Simulation summary

| crystal | space group | method | result |
|---|---|---|---|
| francium cadmium phosphide (FrCdP) | P4/nmm | r2SCAN+rVV10 shifted to the HSE06 gap | refractive index at long wavelengths 2.92; electronic permittivity 8.53; refractive index at 589 nm 3.32; birefringence at long wavelengths 0.253; birefringence at 589 nm 0.100; onset of direct absorption at 1 per μm 1.14 eV |
| Ba<sub>3</sub>Ge<sub>2</sub>B<sub>6</sub>O<sub>16</sub> | P-1 | r2SCAN shifted to the HSE06 gap | refractive index at long wavelengths 1.70; electronic permittivity 2.90; refractive index at 589 nm 1.72; birefringence at long wavelengths 0.024; birefringence at 589 nm 0.025; Abbe number 71 |
| Th(SO4)(TeO3) | P21/c | r2SCAN+rVV10 shifted to the HSE06 gap | refractive index at long wavelengths 1.89; electronic permittivity 3.58; refractive index at 589 nm 1.92; birefringence at long wavelengths 0.094; birefringence at 589 nm 0.102; Abbe number 43 |
| NH<sub>4</sub>GaF<sub>4</sub> | I4/mcm | r2SCAN+rVV10 shifted to the HSE06 gap | refractive index at long wavelengths 1.45; electronic permittivity 2.10; refractive index at 589 nm 1.46; birefringence at long wavelengths 0.001; birefringence at 589 nm 0.001; Abbe number 99 |
| Sr2CuZn2P3 | P63/mmc | r2SCAN shifted to the HSE06 gap | refractive index at long wavelengths 3.03; electronic permittivity 9.19; refractive index at 589 nm 3.54; birefringence at long wavelengths 0.148; birefringence at 589 nm 0.283; onset of direct absorption at 1 per μm 2.31 eV |
| CmWN<sub>3</sub> | Ama2 | r2SCAN shifted to the HSE06 gap | refractive index at long wavelengths 2.69; electronic permittivity 7.23; refractive index at 589 nm 2.89; birefringence at long wavelengths 0.121; birefringence at 589 nm 0.141; onset of direct absorption at 1 per μm 2.73 eV |
| C8H6BrNS | P2_12_12_1 | r2SCAN+rVV10 shifted to the HSE06 gap | refractive index at long wavelengths 1.97; electronic permittivity 3.86; refractive index at 589 nm 2.13; birefringence at long wavelengths 0.304; birefringence at 589 nm 0.499; Abbe number 5.6 |
| strontium aluminum ruthenium oxide (Sr<sub>4</sub>AlRuO<sub>8</sub>) | Cmmm | r2SCAN shifted to the HSE06 gap | refractive index at long wavelengths 2.15; electronic permittivity 4.61; refractive index at 589 nm 2.31; birefringence at long wavelengths 0.092; birefringence at 589 nm 0.192; onset of direct absorption at 1 per μm 2.73 eV |
| RhAsSe | P2<sub>1</sub>3 | r2SCAN shifted to the HSE06 gap | refractive index at long wavelengths 4.10; electronic permittivity 16.8; refractive index at 589 nm 5.39; onset of direct absorption at 1 per μm 1.95 eV; calculated onset above band gap 0.45 eV; onset of direct absorption at 10 per μm 2.03 eV |
| cesium thallium mercury chloride (CsTlHgCl<sub>4</sub>) | P2<sub>1</sub>/m | r2SCAN+rVV10 shifted to the HSE06 gap | refractive index at long wavelengths 1.89; electronic permittivity 3.57; refractive index at 589 nm 1.94; birefringence at long wavelengths 0.104; birefringence at 589 nm 0.114; Abbe number 23 |
| beryllium aluminum hydride (BeAlH<sub>5</sub>) | C2/c | r2SCAN shifted to the HSE06 gap | refractive index at long wavelengths 1.81; electronic permittivity 3.28; refractive index at 589 nm 1.85; birefringence at long wavelengths 0.039; birefringence at 589 nm 0.043; Abbe number 33 |
| LaAsS<sub>3</sub> | Pna2<sub>1</sub> | r2SCAN shifted to the HSE06 gap | refractive index at long wavelengths 2.84; electronic permittivity 8.07; refractive index at 589 nm 3.26; birefringence at long wavelengths 0.061; birefringence at 589 nm 0.097; onset of direct absorption at 1 per μm 1.89 eV |